La2Pt4Ga3Ge (space group P-4m2) by DFT (r2SCAN) => mean Bader basin volume (La) 21.1 Å³, mean Bader basin volume (Pt) 23.9 Å³, mean Bader basin volume (Ga) 13.8 Å³, mean Bader basin volume (Ge) 15.9 Å³
EuUBr6 (space group C2/c) by r2SCAN+rVV10 => magnetisation 0.090 T, spin polarisation at Fermi level 28 %
LaSc2Al3 (space group P4/mmm) by DFT (r2SCAN) => states at the Fermi level 0.52 per eV per atom
Ba4Bi2N (space group I4/mmm) by r2SCAN+rVV10 => plasma frequency 2.25 eV, rms Fermi velocity 4.03 ×10⁵ m/s, resistivity times mean free path 44.2 ×10⁻¹⁶ Ω m², lowest plasma frequency 0.73 eV, highest plasma frequency 2.71 eV, resistivity times mean free path along best axis 31.4 ×10⁻¹⁶ Ω m²
Sr5In5Sn (space group P-6m2) by DFT (r2SCAN) => width of hyperbolic range 0.00 eV, mean interband ε2 from 800 to 2500 nm 31
Cs2RbMn2Br7 (space group I4/mmm) by r2SCAN+U+rVV10 => calculated least direct gap 4.02 eV
Sr3CaCu2O6 (space group Cm) by DFT (r2SCAN) => bulk over shear modulus 1.79, longitudinal sound speed 6.11 km/s, transverse sound speed 3.46 km/s, mean sound speed 3.85 km/s, Debye temperature 475 K, minimum lattice thermal conductivity 1.2 W/(m K)
TiAu4 (space group I4/m) by DFT (r2SCAN) => volume 17.0 Å³ per atom
C26H39Cl2N2O4Y (space group C2) by r2SCAN+rVV10 shifted to the HSE06 gap => refractive index at 589 nm (at 32° from a) 1.61, refractive index at 589 nm (at 27° from c) 1.74, refractive index at 589 nm (along b) 1.77
K2LiCoF6 (space group Immm) by r2SCAN+U => mean spins with what they induce (Co) 4 μB
Sr2Pt7ZnP3 (space group I-4m2) by DFT (r2SCAN) => permittivity at 633 nm (ε1) -1.9, permittivity at 633 nm (ε2) 17
Rb2Tl2SnBr6 (space group C2/m) by r2SCAN+rVV10 shifted to the HSE06 gap => refractive index at long wavelengths 2.00, electronic permittivity 4.00, refractive index at 589 nm 2.11, birefringence at long wavelengths 0.066, birefringence at 589 nm 0.109, Abbe number 11
Fe2P2O7 (space group C2/m) by r2SCAN+U => mean spins with what they induce (Fe) 4 μB
C8H18Cu2I2N2 (space group P21/c) by r2SCAN+rVV10 shifted to the HSE06 gap => refractive index at 589 nm (along b) 1.78, refractive index at 589 nm (at 10° from c) 1.78, refractive index at 589 nm (at 12° from a) 1.82
K2CeNpTe4 (space group P2/m) by hybrid DFT (HSE06) => calculated least direct gap 1.96 eV
UWB4 (space group Pbam) by DFT (r2SCAN) => states at Fermi level with spin-orbit coupling 0.39 per eV per atom
Na2Ni(CN)4·3H2O (space group P-1) by r2SCAN+rVV10 => electron mass (along a) 0.54 m_e, electron mass (normal to the ac plane) 6.6 m_e
Sc2VGaC (space group P4/mmm) by DFT (r2SCAN) => volume 16.1 Å³ per atom
HgCdF6 (space group R-3) by r2SCAN shifted to the HSE06 gap => refractive index at 589 nm (across c) 2.62, refractive index at 589 nm (along c) 3.10
Rb3NaU3Se8 (space group C2/m) by r2SCAN+rVV10 => formation energy -1.56 eV per atom
AlNpO3 (space group R-3c) by r2SCAN+U => energy above hull 0.0 meV/atom, density 9.74 g/cm³
CaMg2Cu4 (space group I4/mmm) by DFT (r2SCAN) => quadrupole coupling size (Mg) 0.324 MHz, highest NQR line (Mg) 0.097 MHz, field gradient Vzz (Cu) -2.03 ×10²¹ V/m², field gradient's asymmetry (Cu) 0.50, quadrupole coupling size (Cu) 10.8 MHz, highest NQR line (Cu) 5.62 MHz
Sr2ScAg3Sn4 (space group P-4m2) by DFT (r2SCAN) => field gradient Vzz (Sr) 2.39 ×10²¹ V/m², field gradient's asymmetry (Sr) 0.58, quadrupole coupling size (Sr) 17.6 MHz, highest NQR line (Sr) 2.86 MHz, field gradient Vzz (Sc) -1.10 ×10²¹ V/m², field gradient's asymmetry (Sc) 0.00
BaCa2MoN4 (space group Pmn21) by r2SCAN shifted to the HSE06 gap => onset of direct absorption at 1 per μm 3.74 eV, calculated onset above band gap 0.21 eV, onset of direct absorption at 10 per μm 3.91 eV, direct absorption at 589 nm 0.00 per μm, efficiency of an ideal solar cell 0.5 μm thick by direct absorption 0.5 %